Computed values

| crystal | system | functional | remark | intensity-weighted average harmonic wavenumber [1/cm] |
|---|---|---|---|---|
| SiO2 (amorphous, surface OH: 4.1 nm⁻²) | band of the bend of OH bonded to Si (the lower in wavenumber of 2 such; 4 modes per cell) at the reacting site before the step O-H* + SiMe3Cl → O-SiMe3* + HCl, in-plane cell area of 1.5 nm² | DFT-PBEsol | such values missed their lab check in r2SCAN+rVV10; one small patch, and a learned potential made the glass | 854 |